First-principles data

Q: What does TASK give for an O vacancy with 2 La in place of 2 Hf beside it near the interface of amorphous HfO2 on monolayer WS2 (1.1 Å into the amorphous HfO2 from interface 1) (remark: one site in one model; shallow levels aren't counted; a nearby site is lower; a lower state of another sort isn't counted)?
A: The stable charge state across the band gap of monolayer WS2 is 0.00 e.